DFT results

At the r2SCAN+SOC level, Se substituting for Sb in LaYSbBi (space group R3m) (1 in 7) (remark: doubtful) shows a ΔE_sub of -1.49 eV. According to r2SCAN, Sn at the Si position (SnSi) in Ag₂CdSiS₄ (space group Pmn2₁) (1 in 4) has a ΔE_sub of 1.05 eV. According to SCAN+rVV10, W substituting for Mo (site 1 of 2) in LiAlMo2O8 (space group P-1) (1 in 8) (remark: doubtful: it includes the strain energy of another functional's geometry) has a ΔE_sub of -0.38 eV. At the MS-B86bl level, Li at the Ge position (LiGe) in monoclinic In₂Ge₂O₇ (1 in 6) (remark: doubtful: it includes the strain energy of another functional's geometry) shows a ΔE_sub of 5.80 eV. At the rev-vdW-DF2 level, I at the Te position (ITe) (5-fold site) in La₄Te₇ (space group Cmm2) (1 in 21) (remark: doubtful: it includes the strain energy of another functional's geometry) shows a ΔE_sub of -0.19 eV. At the PBEsol level, Mg at the Sc position (MgSc) in Sc₃RhGa₃Si₂ (space group P31m) (1 in 9) shows a ΔE_sub of 1.48 eV. According to rVV10, Te at the Se position (Te_Se) (site 4 of 5) in Mo₃VS₃Se₅ (space group P3m1) (1 in 15) has a ΔE_sub of 0.79 eV. According to mBEEF, N at the P position (NP) (site 1 of 2) in Ga₆P₅As (space group P31m) (1 in 15) (remark: doubtful: it includes the strain energy of another functional's geometry) has a ΔE_sub of 1.22 eV. At the MACE-MPA-0+D3(BJ) (machine-learned potential) level, S at the Se position (SSe) in CdZnSe₂ (space group I-42d) (1 in 16) shows a ΔE_sub of -0.23 eV. According to r2SCAN, Ag at the Mg position (AgMg) in Mg₂C₃ (space group C2/m) (1 in 24) has a ΔE_sub of 2.97 eV. At the PBEsol level, Sr at the Ca position (SrCa) in BaCaTe₄ (space group P4/nbm) (1 in 8) shows a ΔE_sub of -0.18 eV. At the AM05 level, Cd substituting for Na in NaInGe (space group F-43m) (1 in 8) (remark: doubtful: it includes the strain energy of another functional's geometry) shows a ΔE_sub of 0.76 eV. According to HSE06, In at the Cd position (InCd) (site 2 of 3) in Cd₃Zn₂S₅ (space group Cm) (1 in 9) (remark: doubtful: it includes the strain energy of another functional's geometry) has a ΔE_sub of 1.29 eV. According to PBEsol, Co at the Zn position (CoZn) (site 2 of 2) in 4H-ZnS (space group P6₃mc) (1 in 16) has a ΔE_sub of 1.68 eV. According to r2SCAN, Te at the Sb position (TeSb) (site 2 of 4) in In₃Ga₂PSb₄ (space group R3m) (1 in 16) has a ΔE_sub of 0.02 eV. According to PBEsol, Sb at the P position (SbP) in LaPS (space group Pnma) (1 in 8) has a ΔE_sub of 0.51 eV. At the r2SCAN+rVV10 level, Br at the Te position (BrTe) (site 1 of 4) in Sn₅Te₇ (space group P-3m1) (1 in 21) shows a ΔE_sub of -0.93 eV. At the HSE06 level, F at the N position (FN) in Ti₄N (space group Cmmm) (1 in 6) (remark: doubtful: it includes the strain energy of another functional's geometry) shows a ΔE_sub of 0.53 eV. According to SG4, Au at the Pt position (AuPt) in PtCu₆ (space group R-3m) (1 in 4) (remark: doubtful: it includes the strain energy of another functional's geometry) has a ΔE_sub of 0.39 eV. At the r2SCAN+rVV10 level, Ag at the Zn position (AgZn) in B3 ZnO (1 in 16) shows a ΔE_sub of 4.22 eV. According to HSE06, Hg at the Na position (HgNa) (site 2 of 2) in Na₂CaSnBr₆ (space group R3) (1 in 6) (remark: doubtful: it includes the strain energy of another functional's geometry) has a ΔE_sub of 3.44 eV. According to TM, Ge at the As position (GeAs) (site 2 of 2) in In₇P₃As₄ (space group R3) (1 in 8) (remark: doubtful: it includes the strain energy of another functional's geometry) has a ΔE_sub of 1.34 eV. At the PBEsol level, Cl at the B position (ClB) (6-fold site) in Ru₂B₃ (space group P6₃/mmc) (1 in 24) shows a ΔE_sub of 5.46 eV. At the r2SCAN level, Sn at the Al position (SnAl) in MnFe₂Al (space group I4/mmm) (1 in 8) (remark: doubtful: it includes the strain energy of another functional's geometry) shows a ΔE_sub of 2.97 eV. According to rVV10, Br at the S position (BrS) (site 4 of 4) in Pb₆S₄SeTe (space group Cm) (1 in 12) has a ΔE_sub of -0.22 eV. At the MACE-MPA-0 (machine-learned potential) level, Mn substituting for Cu in HfPt6Cu (space group P4/mmm) (1 in 4) shows a ΔE_sub of -1.08 eV. According to rVV10, Au at the Si position (AuSi) (site 2 of 2) in alpha-Si₃N₄ (1 in 12) (remark: doubtful: it includes the strain energy of another functional's geometry) has a ΔE_sub of 9.47 eV. At the r2SCAN level, Ni substituting for Au in CrPt6Au (space group P4/mmm) (1 in 4) shows a ΔE_sub of -0.38 eV. At the HSE06 level, Ga substituting for Sn (site 2 of 2) in Sn3Ge2Se10 (space group P-3m1) (1 in 9) (remark: doubtful: it includes the strain energy of another functional's geometry) shows a ΔE_sub of 0.82 eV. According to r2SCAN, In at the Si position (InSi) in Sc₂Co₃Si (space group P6₃/mmc) (1 in 6) has a ΔE_sub of 2.39 eV. According to HSE06, Ir at the Pt position (IrPt) (site 4 of 4) in Pt₉CuSn₂ (space group P4/mmm) (1 in 18) has a ΔE_sub of 0.70 eV. According to LDA, Si at the Al position (Si_Al) (10-fold site) in ScV₄Al₈ (space group I4/mmm) (1 in 16) (remark: doubtful: it includes the strain energy of another functional's geometry) has a ΔE_sub of -0.51 eV.